{"compound": "Ge6SiC", "space_group": "P3m1", "method": "PET-OMAD-S (machine-learned potential)", "average volume per atom [Å^3/atom]": 19.5}
{"compound": "tetragonal V2FePd(110) surface", "space_group": "No. 123", "system": "7.6 Å thick layer", "method": "PBEsol", "remark": "doubtful", "work function Φ [eV]": 4.57}